DFT results

compound; space group; system; theory; total spin moment per cell [Bohr magnetons]; largest on-site spin moment [Bohr magnetons]
tetragonal Cs3ZnBr5; I4/mcm, No. 140; Ga replacing Zn, sublattice concentration 1/4; DFT (r2SCAN); 1; 0.291